| crystal | space group | case | functional | remark | result | measured |
|---|---|---|---|---|---|---|
| tetragonal LaNiAs2 | P4/nmm, #129 | - | MACE-MPA-0 (machine-learned potential) | - | atomic volume 20 A^3/atom | - |
| LaEuMn2O6 | P4/mmm | - | PBEsol | - | ρ_calc 7.420 g cm⁻³; avg. NN distance r_NN 2.061 Å; cell parameter a 3.816 Å; length of lattice vector c 7.635 Å; mean Mn-site bond distance (CN = 6) 1.909 Å | - |
| rhombohedral Cs2InBiI6 | R3, #146 | +0.75% shear strain between [1-100] and [0001] | B3LYP | - | calculated bandgap 1.3 eV | - |
| monoclinic IrGe2 | C2/m, #12 | - | PBEsol | - | formation energy per atom -0.3 eV/atom | - |
| trigonal Li14MnCuO9 | P3, #143 | +3% biaxial strain in the (0001) plane, other dimensions held | PBEsol+DMFT | - | calculated bandgap 0.0 eV | - |
| cubic NpNi2 | Fd-3m, #227 | - | HISS | - | magnetic moment 1.3 μB per atom | saturation moment per atom = 0.4 μB |
| tetragonal Y2SO6 | I-42m, #121 | - | HSE12s | - | calculated bandgap 7.4 eV | - |
| Ni5CuIn9 | P31m | - | r²SCAN | - | atomic volume 18 A^3/atom | - |
| Co5Al2In | Cmmm | - | PET-OMat-S (machine-learned potential) | - | formation energy per atom -0.2 eV/atom | - |
| orthorhombic Zn3SeTe2 | C222, #21 | +1.5% biaxial strain in the (001) plane | PBE0 | - | calculated bandgap 1.6 eV | - |
| tetragonal Nb5MnAu4 | P4/mmm, #123 | - | HISS | - | atomic volume 17 A^3/atom | - |
| orthorhombic Pb3CdSe4 | Amm2, #38 | - | vdW-DF3-opt1 | doubtful: it includes the strain energy of another functional's geometry | formation energy per atom -0.5 eV/atom | - |
| tetragonal Y2MnPt4As3 | P-4m2, #115 | - | HSE06 | - | calculated bandgap 0.0 eV | - |
| monoclinic Pb3Zn4Se7 | Cm, #8 | - | PBE0 | - | calculated minimum direct band gap 2.492 eV | - |
| cubic ZrRuCoAl | F-43m, #216 | - | PBEsol | - | formation energy per atom -0.6 eV/atom | - |
| cubic ScAgIn2 | Fm-3m, #225 | - | PBEsol | - | atomic volume 21 A^3/atom | - |
| rhombohedral V4IrNi3 | R-3m, #166 | at 6 GPa | PBEsol+DMFT | - | long-time d-shell moment in the paramagnet (maximum over sites) 0.683 Bohr magnetons; largest instantaneous d-shell moment m_inst 2.032 Bohr magnetons; quasiparticle mass enhancement 1.546 | - |
| CsCdCoH6 | P312 | at 3 GPa | rSCAN | - | calculated bandgap 2.3 eV | - |
| monoclinic CrGaSe3 | P21/m, #11 | no spin | LDA | doubtful: it includes the strain energy of another functional's geometry | energy difference ΔE relative to the ferromagnetically initialised solution 261.7 meV per Cr atom | - |
| HfFe2Al | Fm-3m | -1% uniaxial strain along [110] | HISS | - | DOS within ~0.2 eV of E_F 0.376 states/eV per atom; electron spin polarization in an energy window around E_F -99.07 %; maximum local spin moment 0.680 Bohr magnetons | - |
| Hf5Ga2C3 | R-3m | - | MACE-MPA-0 (machine-learned potential) | - | incompressibility 142 GPa | - |
| cubic CaGeBr6 | Fm-3m, #225 | on the lattice of SrGeBr6 | HSE12 | - | calculated bandgap 1.2 eV | - |
| cubic ZrFeRhIn | F-43m, #216 | - | HSE06 | doubtful: it includes the strain energy of another functional's geometry | formation energy per atom -0.4 eV/atom | - |
| RuBi2O6 | C2/m | +1.6% biaxial strain in the (100) plane | r²SCAN | - | DOS within ~0.4 eV of E_F 0.297 states/eV per atom; total energy per atom referenced to zero strain 4.720 meV atom⁻¹; average in-plane stress (σ_xx + σ_yy)/2 (tensile > 0) 3.699 GPa | - |